Compound, Symmetry, Case, Functional, Mean outward shift of the defect site's first shell of neighbours [Å], Largest shift of a host atom [Å]
LiTi₂O₄, No. 141, "neutral antisite lithium on the titanium sublattice (Li(Ti)), calculated in a cell of 28 atoms", PBEsol, 0.105, 0.143
cubic BaZrO3, Pm-3m, "neutral O vacancy, 40-atom cell", PBE, 0.015, 0.026
LiNbO2, P63/mmc, "neutral Nb vacancy, 32-atom cell", r2SCAN, 0.053, 0.111
ordered ZnS₀.₅Te₀.₅, No. 156, "neutral antisite tellurium on the zinc sublattice (Te(Zn)) (site 6 of 6), calculated in a cell of 36 atoms", PBEsol, 0.279, 0.352
GeSi3O8, C2/m, "neutral Si vacancy (site 2 of 2), 36-atom cell", LDA, 0.100, 0.139
Hf₃InN₄, No. 221, "neutral vacant hafnium site (Va(Hf)), calculated in a cell of 64 atoms", PBEsol, 0.080, 0.136
LiHg₂Bi, No. 225, "neutral antisite lithium on the mercury sublattice (Li(Hg)), calculated in a cell of 32 atoms", PBEsol, 0.078, 0.193
KCu₄S₃, No. 123, "neutral vacant copper site (Va(Cu)), calculated in a cell of 32 atoms", PBEsol, -0.066, 0.146
InGaN2, P3m1, "neutral In vacancy (site 1 of 2), 32-atom cell", PBEsol, 0.092, 0.095
InGaAl2Se6, P1, "neutral Se vacancy (site 5 of 6), 30-atom cell", PBEsol, 0.002, 0.782
MoRe, No. 166, "neutral antisite rhenium on the molybdenum sublattice (Re(Mo)), calculated in a cell of 32 atoms", PBE, -0.022, 0.023
Hf₄C₃N, No. 221, "neutral vacant hafnium site (Va(Hf)) (next to 4 C and 2 N), calculated in a cell of 32 atoms", PBEsol, 0.098, 0.119
Sc₄Ir₇Si₆, No. 229, "neutral vacant iridium site (Va(Ir)) (6-fold site), calculated in a cell of 34 atoms", r2SCAN, 0.098, 0.098
V₃Mn₃Ga₂N₂, No. 115, "neutral antisite manganese on the gallium sublattice (Mn(Ga)) (next to 4 Mn and 8 V), calculated in a cell of 40 atoms", PBE, -0.060, 0.118
CaPd₂As₂, No. 139, "neutral antisite arsenic on the calcium sublattice (As(Ca)), calculated in a cell of 25 atoms", r2SCAN, -0.012, 0.180
CoAg₂Al₃, No. 156, "neutral vacant silver site (Va(Ag)) (next to 6 Ag, 3 Al and 3 Co), calculated in a cell of 24 atoms", PBEsol, -0.076, 0.295